Computed values

Within HSE03, ordered ZnS₀.₅Te₀.₅ (space group P3m1, No. 156) is found to have a calculated min. direct gap of 1.087 eV.

A neutral Hf vacancy (8-fold site) in Hf2SnSiO8 (space group I-4m2) (24-atom cell) was studied in DFT (r2SCAN), where its calculated largest energy gap near the Fermi level equals 2.128 eV and its calculated gap between the highest occupied and lowest unoccupied levels equals 1.671 eV.

A 2D form of SnVS₄ (space group P2/m, No. 10) (layer count 2) was studied in PBE+D3(BJ), where its average DOS within approximately ±0.2 eV of the Fermi level equals 0.381 states/eV per atom, its degree of spin polarisation around EF equals 72.59 % and its largest local spin magnetic moment μ_spin equals 0.826 Bohr magnetons.

Within HSE06@PBE, FeOCl-type zirconium nitride bromide is found to have a calculated min. direct gap of 3.105 eV.

HfZrGe2O8 (space group C222) was studied in hybrid DFT (HSE06), where its calculated bandgap equals 4.42 eV.

Sodium incorporated on the magnesium sublattice in AlGaMgO₄ (space group Imma, No. 74) (1 in every 4 substituted) was studied in DFT-PBE, where its calculated largest energy gap near the Fermi level equals 3.411 eV and its calculated gap between the highest occupied and lowest unoccupied levels equals 0.000 eV.

AlInPSb (space group P3m1, No. 156) was studied in DFT-PBEsol (remark: doubtful: the average over energy may be far from the value at the Fermi level itself, and can even change the other way), where its average DOS within approximately ±0.4 eV of the Fermi level equals 0.119 states/eV per atom.

Within DFT-PBE, Ta substituting for Ti (next to 4 Ge, 2 Si and 6 Ti) in TiVSiGe (space group Pmm2) (1 in 8) is found to have an average DOS within approximately ±0.4 eV of the Fermi level of 0.683 states/eV per atom.

GaInScN₃(100) surface (space group P2₁/m, No. 11) (5.6-Å-thick slab) was studied in DFT-PBE, where its surface energy γ equals 2.13 J/m2.

Within WC, L21 Ni₂MnSb(110) surface (6.3-Å-thick slab) (remark: doubtful: it includes the strain energy of another functional's geometry) is found to have a surface energy γ of 1.23 J/m2.

Within DFT (r2SCAN), a neutral aluminum vacancy in ordered Ga₁.₅Al₀.₅O₃ (space group R3, No. 146) (40-site supercell) is found to have a total spin magnetic moment of the cell of 3 Bohr magnetons and a largest local spin magnetic moment μ_spin of 0.527 Bohr magnetons.

Within PET-OMAD-S (machine-learned potential), ordered Ga₀.₅Al₀.₅N (space group P3m1, No. 156) is found to have a volume per atom of 10.9 A^3/atom.

Within PBE+D3(BJ), rhenium incorporated on the molybdenum sublattice in ordered W₀.₅Mo₀.₅S₂ (space group Pmma, No. 51) (1 in every 4 substituted) is found to have a substitutional energy of 1.92 eV.

The (111) surface of Ru (space group Fm-3m) (10.9 Å film) was studied in DFT-PBEsol, where its E_vac − EF equals 5.08 eV. When Ru (P63/mmc) is measured, the work function is 4.5 eV.

α-quartz germanium dioxide(0001) surface (7.5-Å-thick slab) was studied in DFT (LDA), where its nearest-neighbor distance averaged over all atoms equals 1.749 Å and its separation of the film's two opposite outermost atomic planes equals 5.509 Å.

Within DFT-PBE, Au substituting for Co in TiNbCo4 (space group F-43m) (1 in 16) is found to have an average DOS within approximately ±0.4 eV of the Fermi level of 1.328 states/eV per atom.